PBE+D3(BJ) gives GaF3 (space group Pm-3m) (remark: doubtful) an orientationally averaged effective hole mass (harmonic average) of 3.034 m_0. GGA-PBE predicts that TaNbN2 (space group C2) has an electronic DOS in a window of about ±0.4 eV centered on the Fermi energy of 0.130 states/eV per atom. PBE+D3 predicts that a two-dimensional (2D) nanosheet of BiSbSeTe₂ (space group R3m) (2 layers) (remark: doubtful) has a valence band maximum below the vacuum level of 5.0 eV. PET-MAD-S 1.6 (machine-learned potential) gives TaNbCTe (space group Imm2) an isotropic shear modulus μ (Hill approximation) of 89.43 GPa, a modulus of elasticity (Hill average) of 222.7 GPa, a polycrystalline Poisson's ratio ν (Hill average) of 0.245, a polycrystalline P-wave velocity of 5.053 km s⁻¹, a transverse elastic wave velocity in the polycrystal of 2.937 km s⁻¹ and an elastic-constant Debye temperature TD of 380.7 K. GGA-PBEsol predicts that the (11-20) surface of rhombohedral Bi (space group R-3m) (13.8 Å film) (remark: doubtful: it includes the strain energy of another functional's geometry) has a surface energy σ of 0.5 J/m2. Measurements on Bi (phase not stated) find a mean surface energy of 0.501 J/m² (509 to 518 K). LDA gives HfMoO₅ (space group Pm) an atomic volume of 13 A^3/atom. GLLB-SC predicts that ordered BiSI₀.₅Cl₀.₅ (space group Pmn2₁) (remark: doubtful) has an effective mass of electrons of 0.46 m_0. LDA gives a (112̄0)-oriented CaBe₂As₂ surface (space group P3̄m1) (9.5 Å film) a CBM depth below vacuum of 3.3 eV. GGA-PBEsol predicts that a (100)-oriented orthorhombic magnesium germanium nitride surface (5.5 Å film) has a surface energy σ of 1.6 J/m2. RPBE gives FeTi2S4 (space group C2/m) (remark: doubtful: it includes the strain energy of another functional's geometry) a ΔEf of -0.9 eV per atom. GGA-PBEsol gives the (10-10) surface of hcp Co (space group P63/mmc) (10.6 Å film) an electronic DOS in a window of about ±0.2 eV centered on the Fermi energy of 0.878 states/eV per atom, a near-EF spin polarization of -66.58 % and a max. atomic spin moment ms of 1.815 μB. GGA-PBE predicts that a sheet of Mg2Sb2SeS5 has a calculated bandgap of 1.2 eV.